crystal  symmetry  method  band gap with spin-orbit coupling in r2SCAN [eV]
Sb2TeSe2  No. 160  r²SCAN with spin-orbit coupling  0.22